Simulation summary

We ran ωB97M-V//ωB97X-D3(BJ) on the process e⁻ + SiF2(OH)2 → SiF2(OH) + OH⁻ (dissociative attachment, gas phase) (remark: not checked against measurements) and found that its thermochemical threshold energy at 0 K is 4.24 eV.